We ran DFT-r2SCAN on Mg2Hg4SSe5 (space group P3m1) (-1% (0001) biaxial strain) and found that its mean atomic volume is 27.6 Å^3/atom.
We ran DFT-PBEsol on dicalcium aluminate (Ca2Al2O5) (space group Ima2) (at a pressure of 8 GPa) and found that its mean atomic volume is 10.7 Å^3/atom.
We ran MACE-MPA-0 (machine-learned potential) on Ni2PdAgIn2 (space group Amm2) and found that its mean atomic volume is 18.5 Å^3/atom.
When CdGaAsSe (space group R3m) is calculated with vdW-DF2, the mean atomic volume is 29.0 Å^3/atom.
We ran PET-MAD-S 1.6 (machine-learned potential) on La3Au3AsP2H3 (space group R3) and found that its mean atomic volume is 18.1 Å^3/atom.
When Ni6AgAuZn4 (space group I4/mmm) is calculated with DFT-r2SCAN, the mean atomic volume is 12.3 Å^3/atom.
When IrAlO4 (space group Cmmm) is calculated with DFT-PBEsol, the mean atomic volume is 9.9 Å^3/atom.
When Sr3Ga2Se6 (space group I4/mmm) is calculated with vdW-DF, the mean atomic volume is 30.1 Å^3/atom.
When BaBF5 (space group Pmn21) (+1% biaxial strain in the (001) plane) is calculated with DFT-PBEsol, the mean atomic volume is 13.7 Å^3/atom.
When Ag6PO5Br (space group F-43m) is calculated with vdW-DF, the mean atomic volume is 18.2 Å^3/atom.
When Y2CoAgO6 (space group R-3) is calculated with DFT-r2SCAN, the mean atomic volume is 11.7 Å^3/atom.
When Zr6CrSb2 (space group P-62m) (-1% uniaxial strain along [1-100]) is calculated with PET-OMat-S (machine-learned potential), the mean atomic volume is 21.6 Å^3/atom.
When 1T-hafnium disulfide (space group P-3m1) is calculated with optB88-vdW, the mean atomic volume is 22.3 Å^3/atom.
When Cd6SnS3Se4 (space group Cm) (+2% (001) biaxial strain) is calculated with DFT-r2SCAN, the mean atomic volume is 22.9 Å^3/atom.
We ran AM05 on MgZn2O3 (space group I-4m2) and found that its mean atomic volume is 11.9 Å^3/atom.
When MgIn2SeSTe2 (space group Pc) is calculated with DFT-r2SCAN, the mean atomic volume is 31.8 Å^3/atom.